Relaxed structures from a DFT study of an O vacancy near the interface of HfO2/SiO2 on Si(001)

They can include metastable forms and reference structures, such as a clean host or a free molecule. Learned potentials proposed many of the starting structures, and made any amorphous part.

A periodic cell (H8Hf66O259Si244, charge +2), relaxed in HSE06:
577
Lattice="10.8885 10.8885 0 -10.8885 10.8885 0 1.0762 -0.3654 37.9438" pbc="T T T"
O -7.99 13.604 0.134
O -2.543 8.067 0.229
O 2.88 13.586 0.243
Si -1.348 20.064 0.223
Si -1.414 9.232 0.302
Si 4.077 14.69 0.346
Si -6.849 14.76 0.275
Si 1.625 1.737 0.4
Si 2.009 7.038 0.375
Si -6.747 9.377 0.447
Si 4.118 9.375 0.438
Si 2.054 17.91 0.388
Si -3.686 6.949 0.513
Si -1.705 3.521 0.625
Si 1.66 12.551 0.55
Si 7.527 12.611 0.572
Si -3.759 17.768 0.642
Si -3.391 12.651 0.68
Si -1.693 14.376 0.796
Si 0.26 8.121 1.571
Si -8.044 10.936 1.609
Si 0.282 18.984 1.565
Si 3.022 5.442 1.722
Si 8.472 10.788 1.692
Si 2.876 10.887 1.711
Si 5.713 13.605 1.693
Si -5.229 13.674 1.691
Si 3.059 16.315 1.74
Si -2.572 5.345 1.795
Si -5.234 8.173 1.775
Si 5.65 8.235 1.809
Si -2.395 10.856 1.761
Si 0.121 2.728 1.851
Si -2.573 16.219 1.909
Si 0.149 13.583 1.974
Si -1.093 6.753 2.998
Si -9.335 9.522 2.996
Si 1.543 9.483 3.042
Si 4.311 12.234 3.031
Si -6.618 12.251 2.99
Si -1.091 17.673 3.035
Si 1.566 4.129 3.078
Si -6.525 6.774 3.142
Si 4.36 6.76 3.134
Si -3.841 9.534 3.085
Si 7.066 9.551 3.124
Si 1.6 15.025 3.114
Si -1.081 1.217 3.152
Si -3.937 4.068 3.169
Si -3.981 14.947 3.231
Si -1.09 12.111 3.255
Si -2.51 2.652 4.415
Si 0.222 5.457 4.445
Si -2.465 8.122 4.385
Si -7.96 8.167 4.385
Si 2.937 8.151 4.408
Si -5.252 10.896 4.391
Si 5.652 10.898 4.439
Si -7.956 13.605 4.388
Si 2.96 13.6 4.415
Si -2.459 19.025 4.424
Si -5.223 5.43 4.542
Si -10.614 10.804 4.496
Si 0.278 10.78 4.545
Si -2.525 13.549 4.471
Si 0.235 16.352 4.464
Si -5.244 16.335 4.576
Si -1.138 4.045 5.763
Si 4.249 4.052 5.82
Si -3.814 6.798 5.81
Si 1.583 6.804 5.787
Si -1.14 9.445 5.82
Si -6.592 9.52 5.761
Si 4.302 9.508 5.784
Si -9.273 12.234 5.79
Si -3.903 12.215 5.799
Si 1.626 12.228 5.806
Si 7.019 12.234 5.8
Si 4.282 14.946 5.823
Si -1.143 14.952 5.784
Si -3.821 17.695 5.834
Si 1.587 17.721 5.788
Si -1.122 20.37 5.819
Si 0.227 2.7 7.135
Si -5.213 8.164 7.131
Si -2.514 10.849 7.119
Si 8.391 10.868 7.13
Si -5.244 13.591 7.144
Si 0.231 13.591 7.137
Si 2.931 16.343 7.136
Si -2.477 5.407 7.158
Si 2.916 5.441 7.151
Si 0.226 8.116 7.177
Si 5.678 8.167 7.16
Si -7.925 10.881 7.158
Si 2.971 10.878 7.175
Si 5.667 13.596 7.153
Si -2.479 16.307 7.176
Si 0.231 19.027 7.178
Si -1.151 1.345 8.488
Si -3.866 4.061 8.507
Si 1.569 4.084 8.496
Si -6.576 6.792 8.491
Si -1.129 6.765 8.535
Si 4.305 6.781 8.495
Si -9.298 9.513 8.505
Si -3.852 9.516 8.499
Si 1.586 9.497 8.499
Si 7.051 9.528 8.505
Si -6.565 12.24 8.522
Si -1.16 12.222 8.467
Si 4.34 12.242 8.524
Si -3.881 14.942 8.495
Si 1.581 14.985 8.481
Si -1.125 17.674 8.535
Si 2.966 2.756 9.834
Si 0.182 10.841 9.816
Si 11.077 10.85 9.834
Si -2.531 13.567 9.841
Si 2.976 13.658 9.822
Si -5.22 5.43 9.859
Si 0.224 5.412 9.89
Si 5.662 5.42 9.857
Si -2.508 8.148 9.866
Si -7.916 8.165 9.858
Si 2.967 8.155 9.858
Si 8.39 8.159 9.872
Si -5.183 10.886 9.862
Si 5.72 10.892 9.868
Si 8.369 13.579 9.863
Si 0.233 16.312 9.874
Si 1.582 12.247 11.039
Si 1.579 1.36 11.076
Si -1.188 4.07 11.205
Si -3.885 6.803 11.217
Si 1.598 6.796 11.213
Si 7.006 6.798 11.197
Si -6.517 9.518 11.199
Si -1.172 9.513 11.247
Si 4.381 9.507 11.182
Si -1.19 14.953 11.161
Si 1.603 17.693 11.207
Si 4.329 4.078 11.259
Si 9.724 9.52 11.26
Si -3.85 12.22 11.274
Si 7.046 12.229 11.285
Si 4.334 14.977 11.259
Si 0.191 2.637 12.43
Si -7.905 10.956 12.403
Si 3 10.964 12.361
Si 0.184 13.52 12.382
Si -2.527 16.336 12.535
Si -2.53 5.464 12.573
Si 2.981 5.488 12.591
Si -5.189 8.169 12.631
Si 0.232 8.157 12.561
Si 5.704 8.153 12.614
Si -5.199 13.593 12.641
Si 5.695 13.606 12.645
Si 2.986 16.393 12.588
Si 0.238 19.043 12.568
Si -2.546 10.824 12.68
Si 8.348 10.831 12.689
Si 1.533 14.912 13.646
Si 1.544 4.03 13.701
Si -9.209 9.586 13.738
Si 1.699 9.594 13.685
Si -1.14 6.82 13.937
Si -6.595 12.191 13.926
Si -1.082 12.196 13.88
Si 4.296 12.185 13.904
Si 9.8 12.196 13.914
Si -1.149 17.685 13.903
Si -6.626 6.914 14.039
Si 4.282 6.882 14.023
Si -3.848 14.996 13.973
Si 7.024 15.009 14.004
Si 7.015 9.459 14.129
Si -3.867 9.468 14.151
Si 2.625 13.399 15.005
Si 0.065 16.048 15.02
Si 2.628 2.503 15.057
Si 0.062 5.175 15.058
Si 3.301 8.74 15.149
Si 0.589 11.064 15.095
Si -2.141 13.848 15.131
Si 0.569 0.169 15.15
Si -2.149 2.97 15.15
Si -7.594 8.771 15.214
Si -5.775 10.392 15.225
Si 5.105 10.378 15.203
Si 5.887 5.724 15.287
Si -5.017 5.766 15.294
Si 8.243 7.825 15.432
Si -2.632 7.845 15.483
O 1.575 1.375 15.587
O -1.038 4.08 15.647
O 1.579 12.274 15.571
O -1.021 14.948 15.631
O 7.071 6.742 15.759
O -3.806 6.754 15.758
H 0.868 16.669 16.095
H 0.834 5.789 16.16
O 3.047 14.284 16.305
O 3.032 3.312 16.406
O 0.316 10.197 16.464
O -2.734 13.092 16.452
O 8.174 13.096 16.477
O 2.491 8.578 16.596
H -5.497 10.816 16.627
H 5.375 10.793 16.609
O 0.327 21.13 16.554
O 5.185 5.283 16.689
O 5.134 16.302 16.703
O 2.521 19.556 16.69
O -1.967 18.992 16.911
O -1.997 8.098 16.992
Si 1.297 9.315 17.422
Si 1.299 20.248 17.524
Si 2.563 3.377 17.948
Si 2.594 14.304 17.852
O 6.481 14.445 17.892
O -0.844 16.802 17.903
O -0.873 5.935 18.035
Si -3 13.56 17.97
Si 7.868 13.618 17.969
O -4.438 14.303 17.994
O 1.075 14.887 18.02
O 1.059 4.006 18.083
Si -5.57 15.45 18.112
Si 5.318 15.54 18.099
Si -1.084 18.386 18.134
Si -1.082 7.528 18.215
O 0.367 8.234 18.173
O 0.352 19.12 18.191
O 2.671 12.791 18.38
O -1.665 14.375 18.436
O -1.669 3.487 18.478
O 1.995 10.246 18.539
O 3.819 4.179 18.621
O -8.277 12.788 18.573
O 3.824 15.093 18.581
Si -0.386 15.391 18.563
Si -0.397 4.506 18.653
O -8.946 10.256 18.709
O -3.234 12.286 18.905
O 7.478 12.381 18.901
O 5.933 5.515 19.274
O -4.958 5.574 19.286
Si 2.082 11.646 19.32
Si -8.87 11.649 19.53
O -1.854 18.581 19.578
O -1.756 7.834 19.694
O 0.586 12.152 19.746
O 0.516 1.255 19.92
O -4.126 10.036 19.943
O 6.653 10.104 19.93
O -0.195 15.634 20.141
O -0.186 4.722 20.231
Si -3.244 11.382 20.222
Si 7.491 11.474 20.213
O -1.663 11.067 20.525
O 9.066 11.176 20.501
O 2.993 11.474 20.634
Si -4.518 5.193 20.797
Si -4.56 16.048 20.796
O -8.008 11.501 20.882
Si -0.371 11.89 20.995
Si -0.548 1.051 21.088
O -3.077 4.557 21.102
O -3.106 15.435 21.119
Hf -4.881 8.786 21.242
Hf 5.998 8.801 21.227
Si -1.661 18.848 21.163
Si -1.666 8.03 21.301
O 5.267 15.047 21.421
O 6.299 6.63 21.494
O -4.54 6.662 21.505
O -5.642 15.028 21.471
O -0.525 19.845 21.532
O -3.763 12.099 21.564
O 6.975 12.197 21.556
O 3.255 16.693 21.62
O 3.24 5.754 21.738
Hf -1.186 15.314 21.74
Hf -1.191 4.476 21.838
O -0.781 13.26 21.843
O -0.879 2.435 21.933
O 4.182 8.242 21.914
O -6.74 8.269 21.881
O 7.852 8.485 21.946
O -0.581 8.999 21.874
O 2.792 14.092 22.036
O -1.57 6.591 22.097
O -3.065 8.554 22.053
Si 3.855 15.285 22.126
O -1.505 17.452 22.056
O 1.543 18.609 22.124
O 2.793 3.18 22.236
O 1.633 7.8 22.197
O 0.494 11.229 22.217
Si 3.874 4.363 22.263
Si 3.009 18.109 22.339
Si 3.066 7.198 22.42
O 10.962 11.175 22.381
O 5.485 10.234 22.506
O -5.448 10.259 22.512
Hf 2.998 11.992 22.516
Hf -7.811 11.958 22.79
O 0.381 15.659 23.047
Hf 0.673 20.154 23.076
O 0.359 4.849 23.174
Hf 0.812 9.303 23.205
Hf -3.332 17.497 23.229
Hf -3.331 6.647 23.331
O -8.325 9.976 23.272
O 2.749 10.13 23.414
Hf -4.32 11.753 23.43
Hf 6.532 11.791 23.44
O -5.998 12.849 23.475
O 4.657 12.667 23.557
O 1.506 1.823 23.742
O -4.456 5.025 23.837
O 1.648 12.771 23.757
O 3.827 15.475 23.791
O -2.033 15.73 23.849
O 3.864 4.55 23.932
Hf -0.388 12.488 23.901
O -2.438 12.859 23.948
O -4.422 15.925 23.906
Hf -0.531 1.535 24.011
O -2.064 4.911 23.974
O 8.35 12.942 23.99
O 3.336 18.105 24.009
O 3.398 7.158 24.066
O -5.032 7.616 24.055
O 5.918 7.599 24.088
Hf -6.439 9.202 24.064
Hf 4.565 9.245 24.148
Hf 1.84 14.773 24.138
Hf 1.784 3.835 24.199
Hf -0.441 16.971 24.512
O 0.533 18.78 24.594
Hf -0.475 6.085 24.727
O 0.59 7.893 24.726
O 6.568 10.163 24.683
O -0.156 10.678 24.681
O -2.187 18.304 24.688
O -2.174 7.469 24.78
O -4.677 10.188 24.832
O 10.46 10.584 24.783
Hf -3.344 14.476 24.944
Hf 5.027 5.97 25.036
O -7.196 11.316 24.991
Hf 7.462 14.553 25.03
Hf 4.992 16.829 24.987
O 0.11 13.965 25.239
O 0.055 3.075 25.288
O 1.37 16.447 25.296
O -4.322 12.613 25.428
O 6.474 12.658 25.443
O 1.362 5.497 25.47
O 4.365 10.978 25.482
Hf -6.364 13.173 25.61
Hf 4.45 13.15 25.688
O 2.675 3.013 25.9
O 3.591 8.722 25.935
O -7.234 8.852 25.942
O 2.659 13.999 25.89
O 5.499 14.929 25.947
Hf 2.109 18.274 25.946
O -5.234 14.95 26.017
Hf 2.132 7.316 26.09
O -4.222 6.322 26.33
O -2.17 9.792 26.436
O -1.017 16.924 26.43
O 6.581 6.487 26.532
O 3.706 17.009 26.509
O -1.126 6.022 26.607
O 3.81 6.089 26.633
Hf -3.927 10.672 26.631
Hf 6.49 10.834 26.609
Hf 8.374 7.537 26.671
O 8.252 9.66 26.746
O 1.328 0.783 26.846
Hf -2.569 7.621 26.776
Hf 10.29 10.324 26.813
Hf -0.227 10.448 26.757
Hf -7.934 10.578 26.797
O -2.831 14.684 26.828
O 1.26 20.084 26.797
O -2.986 3.822 26.938
O 1.644 11.642 26.855
O 1.356 9.132 26.997
O 9.778 12.279 27.04
O -0.872 12.352 27.008
Hf 3.214 10.349 27.108
Hf 0.873 2.709 27.176
Hf 0.999 13.558 27.151
O -6.305 11.983 27.294
O -4.323 8.932 27.531
O 4.551 12.193 27.496
O 5.383 9.501 27.665
Hf -4.253 15.768 27.846
O -0.817 18.981 27.755
Hf -4.41 5.054 27.937
O 1.712 17.713 27.938
O -0.907 7.949 28.02
O 1.916 6.907 28.13
O -3.654 12.048 28.083
O 7.112 12.111 28.118
O -0.573 3.909 28.194
O -0.509 14.851 28.227
O 2.218 3.808 28.306
Hf -1.981 13.379 28.322
Hf 8.756 13.385 28.349
O 2.183 14.733 28.329
Hf 3.372 5.417 28.528
Hf 3.365 16.405 28.495
Hf -0.668 16.86 28.47
O -2.644 17.035 28.454
O 4.916 3.956 28.572
O -2.882 6.259 28.582
O 4.84 14.858 28.569
O -8.04 9.691 28.728
Hf -0.956 5.867 28.756
O -5.735 6.595 28.833
O -0.285 10.366 28.816
O 10.594 10.342 28.889
Hf 0.917 19.515 28.874
Hf 0.787 8.533 29.035
O 2.779 9.83 29.077
Hf -5.373 12.701 29.149
Hf 5.505 12.942 29.231
O 0.857 1.917 29.334
O -3.6 14.314 29.264
Hf -5.173 8.521 29.352
O 0.823 12.82 29.354
O 7.221 14.396 29.432
Hf 5.674 8.884 29.534
O -5.586 10.628 29.6
O 5.33 6.612 29.661
O -7.275 12.446 29.83
O 7.564 8.867 29.927
O 5.358 10.899 29.969
O 3.6 12.653 29.975
O 0.175 17.989 30.005
O 0.078 6.971 30.149
Hf 2.267 3.015 30.229
O -1.742 12.751 30.205
O 9.201 12.782 30.241
O 2.686 5.167 30.339
Hf 2.169 14.017 30.263
O -3.61 8.505 30.43
O 2.719 16.126 30.357
Hf -7.476 10.424 30.487
Hf 10.819 11.455 30.547
Hf -0.108 11.418 30.557
Hf 3.488 10.706 30.703
O -1.41 4.659 30.764
O 1.173 20.375 30.776
O -6.509 8.646 30.883
O 0.701 9.43 30.914
O 4.386 8.88 31.082
O -5.111 13.272 31.193
Si 5.738 6.233 31.269
O 5.786 13.508 31.315
Hf -3.093 14.193 31.265
O -1.517 15.459 31.252
Hf 7.852 14.17 31.425
Si 7.823 8.557 31.519
O -4.328 15.788 31.452
O 1.884 0.975 31.611
O 0.991 3.736 31.698
O 1.755 11.903 31.657
O 6.602 7.507 31.849
O 0.984 14.694 31.832
O -1.619 18.918 31.856
O 3.505 3.524 31.98
Si -0.388 4.532 31.996
Si -3.3 8.617 32.009
Hf 0.351 18.889 32.022
O -3.834 5.008 32.114
O 3.451 14.431 32.077
Hf 0.076 7.948 32.175
O 9.837 10.959 32.215
O 4.42 6.28 32.251
O 2.139 7.376 32.28
O -1.895 7.942 32.261
O 7.439 9.902 32.335
O -1.075 11.082 32.272
Si -0.346 15.485 32.33
O 2.432 18.245 32.251
Hf 2.404 5.313 32.383
O -3.495 10.139 32.517
Si -6.1 13.581 32.473
Si 4.725 13.586 32.539
Hf 2.507 16.227 32.471
O 0.234 5.867 32.639
O 7.788 12.58 32.601
O 0.364 16.912 32.62
O -7.714 9.955 32.698
O -2.999 12.838 32.684
O -4.495 7.724 32.773
O 2.908 9.995 32.788
O 4.052 12.105 32.827
Hf -6.785 8.097 32.943
Hf 3.755 8.141 32.949
Si 8.376 11.116 32.896
O -6.715 12.145 32.92
O 4.698 16.926 32.904
Si -2.482 11.345 33.002
Si -8.194 11.472 32.999
O -1.174 3.611 33.106
Si -4.549 6.04 33.093
Si 2.511 11.529 33.072
O -0.868 14.82 33.693
O -5.487 14.304 33.801
O 0.348 19.815 33.819
O 5.358 14.207 33.903
O 0.19 8.794 33.964
O 1.872 0.872 34.321
O 2.54 5.287 34.344
O 1.756 11.83 34.414
O 2.435 16.226 34.43
O -3.757 5.956 34.515
O 8.286 10.947 34.524
O -2.475 11.276 34.626
Si -0.92 3.471 34.762
O 3.434 7.664 34.839
O 3.573 18.596 34.824
O 0.63 2.985 35.101
O -1.415 18.459 35.231
O 3.495 2.609 35.334
O -1.338 4.926 35.308
O -1.653 7.482 35.297
O 8.831 13.367 35.288
Si -5.77 13.81 35.346
Si -0.698 14.544 35.27
Si 0.039 19.271 35.273
Si 2.457 6.485 35.425
Si -0.16 8.153 35.389
Si 5.146 13.65 35.432
Si 2.564 17.47 35.44
Si 1.963 2.038 35.453
Si -2.461 6.098 35.5
O 6.244 12.44 35.502
O -4.599 12.669 35.529
O 3.543 13.333 35.46
O 0.776 13.885 35.544
O 0.935 6.99 35.646
Si 7.849 12.105 35.558
Si -2.993 12.37 35.691
Si 2.011 12.831 35.671
O -2.006 13.678 35.66
O 1.12 18.164 35.709
O -0.81 16.002 36.008
Si -1.618 17.336 36.341
O -5.495 14.794 36.628
O -0.053 20.223 36.621
O -0.064 9.192 36.658
O 5.481 14.63 36.688
O 1.882 1.312 36.899
O 2.841 5.92 36.896
O 2.897 16.827 36.893
O -3.08 6.017 36.996
O 1.973 11.981 37.041
O -3.057 16.974 37.007
O 8.166 11.627 37.057
O -2.762 11.73 37.147
H -0.17 3.568 37.229
H -5.024 9.567 37.173
H 5.844 9.589 37.179
H -0.046 14.414 37.461
O -1.259 18.239 37.83
O -6.766 7.882 37.935
O 4.136 7.858 37.915
